hydroxylated α-Al2O3(0001) termination with 15.3 μ-OH/nm², Al atom (in AlCl2; bonded to 2 Cl, and to 3 O of the surface) of the adsorbed product of the step O-H* + AlCl3 → O-AlCl2* + HCl, 0.73 nm⁻² coverage | r2SCAN ΔSCF on r2SCAN+rVV10 geometries (remark: its lab check passed, but had no case like this; its calibration, in a metal, may not carry over; the product may have lower forms) | Al 2p3/2 core-level binding energy (CLBE, from the surface's pre-adsorption vacuum level, aligned to one measured peak) 78.68 eV